Computed values

| Crystal | Space group | System | Functional | Remark | Result |
|---|---|---|---|---|---|
| 4H-carborundum | - | substitutional yttrium on the silicon site (Y(Si)), 4H polytype, charge 0, spin 1/2, on the quasi-cubic site of Si, about Cs symmetry, nucleus: C with 3 Si at 1.81 to 1.83 Å and 1 Y at 2.20 Å, 3.77 Å from the atom with the most spin, mean of 2 alike | HSE06 | - | principal ¹³C hyperfine value (smallest in size) -0.75 MHz; principal ¹³C hyperfine value (middle in size) -1.46 MHz; principal ¹³C hyperfine value (largest in size) 10.6 MHz; core-polarization part of the isotropic ¹³C hyperfine coupling -4.47 MHz |
| MgCu2 | Fd-3m, No. 227 | - | GGA-PBEsol | not checked against measurements | product ρλ of resistivity and mean free path (constant mean free path) 8.09 ×10⁻¹⁶ Ω m² |
| slab of Si(110) whose top-layer atoms are each capped with one F | - | etch step (*Si)(*SiF)2SiF + H2O(g) + H2O(g) → (*Si)(*SiF)2Si(OH) + HF(g) + H2O(g) (H2O replacing F, with a second H2O as the proton's relay), 1.25 nm² surface cell | HSE06-D3(BJ)//r²SCAN+rVV10 with a CCSD(T) cluster correction | r2SCAN+rVV10 missed its lab check on barriers; a higher saddle may lie on the way | activation barrier (from the adsorbed state) 0.99 eV; transition-state energy (relative to the separated reactants) 0.13 eV; reverse barrier (from the adsorbed products) 0.19 eV; overall barrier (largest rise from any state to a later one, desorption included) 1.05 eV |
| gaseous PdCl2 | - | name: palladium dichloride | B2GP-PLYP-D3(BJ)//ωB97X-D3(BJ) | not checked against measurements | vertical ionization energy 10.65 eV; adiabatic ionization energy 10.62 eV; vertical electron affinity 4.05 eV; adiabatic electron affinity 4.19 eV; anion vertical detachment energy 4.49 eV |
| bare Ru(0001) | - | reaction Ta(NtBu)(NMe2)3 → C10H26N4Ta* + H* (by C-H scission; Ta(NtBu)(NMe2)3 = (tert-butylimido)tris(dimethylamido)tantalum) at a full inhibitor layer of aniline (bound by aniline → C6H6N* + ½ H2; 1.9 per nm²), 1.57 nm² cell, gas at 10 Pa | transition-state theory on optB88-vdW//r²SCAN+rVV10 | not checked against measurements; assumes that the H is carried off; with estimated vibrations | log10 of the net rate per site in s⁻¹, ignoring competing reactions (150 °C) -0.5; log10 of the net rate per site in s⁻¹, ignoring competing reactions (250 °C) -1.8; log10 of the net rate per site in s⁻¹, ignoring competing reactions (350 °C) -2.6 |
| amorphous Al2O3 with 7.2 OH per nm² | - | full inhibitor layer of ethanethiol (bound by EtSH + OH* → C2H5S* + H2O), 1.11 nm² cell, 4.5 molecules per nm² | rev-vdW-DF2//r²SCAN+rVV10 | r2SCAN+rVV10 missed its lab check on layers' densities and losses; one patch of a glass that a learned potential made; the full layer is unfavourable at 200 °C and 100 Pa; the slab has a lower form | mean reaction energy per molecule 0.16 eV; reaction energy of putting back the most weakly held molecule 0.10 eV |
| bare (110)-oriented molybdenum surface | - | Zn atom (bonded to 2 C, and to 4 Mo of the surface) of intact adsorbed ZnEt2, θ = 0.89 nm⁻² | RPBE ΔSCF on r²SCAN+rVV10 geometries | its lab check passed, but had no case like this; its calibration, in a metal, may not carry over; at best metastable, as a reacted form is lower | core-level Zn 2p3/2 binding energy (from the Fermi level, calibrated to one measured line) 1021.19 eV |
| cobalt thermal ALD on the Co(0001) surface by alternating CoCl2 and H2 pulses | - | doses: 10 Pa for 2 s then 100 Pa for 10 s, with 5 s purges | a mean-field microkinetic model on rev-vdW-DF2 (worse than guessing on published processes) | this model missed its lab check; growth may be false or begin too cold, as the functionals may put it too far downhill; self-limited growth | net Co growth per cycle (300 °C) 1.0 atoms/nm² |
| CO* → C* + O* on Ni(111) | - | - | harmonic transition-state theory on r²SCAN+rVV10//rev-vdW-DF2 | the same calculation in rev-vdW-DF2 missed its lab check on barriers | log10 of the forward rate constant in s⁻¹ (200 °C) -17.0; log10 of the forward rate constant in s⁻¹ (300 °C) -11.9; log10 of the forward rate constant in s⁻¹ (400 °C) -8.3; log10 of the backward rate constant in s⁻¹ (300 °C, per site at unit coverages) -1.8; log10 of the reaction probability per collision from the gas (300 °C) -10.6 |
| interstitial Li inside the layer in free-standing monolayer 2H-MoSe2 | - | - | rev-vdW-DF2 | the same atoms are lower as another defect; not checked against measurements | formation energy when neutral (from bcc Li) 3.01 eV |
| α-quartz silicon(IV) oxide | P3221, No. 154 | substitutional boron on the silicon site (B(Si)), charge +1, spin 1, about C2 symmetry, nucleus: Si with 4 O at 1.60 to 1.63 Å, 3.87 Å from the atom with the most spin, mean of 2 alike | PBEsol on HSE06 geometries | a lower, rearranged state exists; HSE06, which gave the structure, may spread the hole too far; the isotropic part lacks core polarization | isotropic ²⁹Si hyperfine coupling a 1.72 MHz; axial ²⁹Si hyperfine coupling b (A∥ = a + 2b) -0.14 MHz |
| ZnF2(110) | - | ligand transfer F* + BCl3 → Cl* + BFCl2, which hands Cl to a top Zn atom (originally bonded to 5 F), 1.65 nm² cell | rev-vdW-DF2//r²SCAN+rVV10 | not checked against measurements | adsorption energy before reaction (negative if bound) -1.06 eV; reaction energy (from the separated reactants to the separated products) -0.84 eV |
| iridium | Fm-3m, No. 225 | Ir-site Os at the energy barrier top for 1/6[11-2] shear on (111) | PBEsol on r²SCAN geometries | not checked against measurements | segregation energy (on the site nearest the fault plane, negative if bound) 0.089 eV; segregation energy (on the lowest site near the fault, negative if bound) -0.063 eV |
| a free-standing (011) film of 8 cation layers cut from polar orthorhombic (Pca21) HfO2 | - | polar axis c, with 2 × (OH⁻ added on the positive face and H⁺ added on the negative face) per 37 Å² cell | r²SCAN+rVV10 | not checked against measurements | energy of the crystal that it was cut from relative to the bulk monoclinic (P21/c) phase 44.8 meV per cation |
| etch reaction in which HCl in water breaks the Zn-O bond of Zn(OH)(H2O)2-OSn(OH)3 (a cluster mimicking IGZO, ITO or another oxide of In, Ga, Zn or Sn) | - | extra explicit H2O: 3, etchant: 1 mol/L, preassociated, pathway: metal binds incoming ligand first | ωB97M-V/SMD//B3LYP-D4 | this method missed its lab check; the metal has fewer neighbors than in many solids, so may react far more easily than its film; the metal may hold too few waters; ωB97M-V's barriers on metals are below measured ones; forms with a further bridge, which can be much lower, were left out | gas-phase electronic part of the Gibbs energy barrier at 25 °C 11.5 kJ/mol; continuum solvation part of the Gibbs energy barrier at 25 °C 7.3 kJ/mol; zero-point part of the Gibbs energy barrier at 25 °C -1.0 kJ/mol; thermal enthalpy part of the Gibbs energy barrier at 25 °C -2.5 kJ/mol; entropic (-TΔS) part of the Gibbs energy barrier at 25 °C 5.8 kJ/mol |
| monoclinic P21/c Hf0.5Zr0.5O2 with 18.8% cation-site Lu doping and 4.69% of O sites vacant for charge compensation | - | zero stress, one Hf13Zr13Lu6O61 special quasirandom structure (SQS) | HSE06 on r²SCAN+rVV10 geometries | not checked against measurements; the monoclinic phase is strongly distorted | computed band gap (counting any defect levels) 5.2 eV |